Simulation summary

With PBE+D3(BJ), we obtain for a sheet of LaYC2I2 in Cm (1 layer) (remark: doubtful) a work function of 4.56 eV.